Simulation summary

* Si: the Si(001) surface with 4 O and 1 H added, structure a54b88: PBEsol energy relative to the starting structure -7.24 eV
* SiO2: α-quartz with 2 N and 1 O added, structure 858e27: r2SCAN meta-GGA energy relative to the starting structure -1.62 eV
* HfO2: polar orthorhombic HfO2 with 1 N, 1 Ti and 1 H added, and 1 Hf and 2 O removed, in charge state +2, structure b661fc: PBEsol energy relative to the starting structure -1.13 eV
* Al2O3: the α-Al2O3(0001) surface with 1 O and 3 H added, structure 43e8f7: PBEsol energy relative to the starting structure -3.25 eV